Simulation summary

optB88-vdW predicts that WMoPt4 (P4/mmm) (+0.8% uniaxial strain along [001]) has a mean atomic volume of 15.7 Å³ per atom. PBEsol predicts that tetragonal Pt<sub>2</sub>AlGa (P4/mmm, No. 123) has a mean atomic volume of 14.5 Å³ per atom.